## HgV2P4O14 (space group P-1), -2% (010) biaxial strain
PBE results
remark: doubtful
E_strained − E_unstrained: 4.440 meV atom⁻¹
average of the two in-plane principal stresses (tension taken as positive): -2.378 GPa

## KSrBr3 (space group P4/mbm)
PET-OMAD-S (machine-learned potential) results
C44: 6.31 GPa
Hill-averaged Poisson ratio: 0.330